Mg14MnBi (space group P-6m2), neutral Mn-on-Mg antisite (next to 12 Mg), 32-atom cell | r²SCAN | average outward breathing displacement of the defect's nearest neighbours -0.048 Å | maximum host-atom displacement 0.111 Å
monoclinic Au₂MgO₄ (space group No. 15), point defect Mg_Au⁰, 28 atoms/cell | r²SCAN | average outward breathing displacement of the defect's nearest neighbours 0.015 Å | maximum host-atom displacement 0.434 Å
tetragonal Ir₂MnHf₃ (space group No. 123), point defect Ir_Mn⁰, 24 atoms/cell | r²SCAN | average outward breathing displacement of the defect's nearest neighbours 0.044 Å | maximum host-atom displacement 0.045 Å
trigonal Bi₂Hf₄AsP (space group No. 164), point defect v_Hf⁰ (next to 3 P), 32 atoms/cell | r²SCAN | average outward breathing displacement of the defect's nearest neighbours -0.011 Å | maximum host-atom displacement 0.086 Å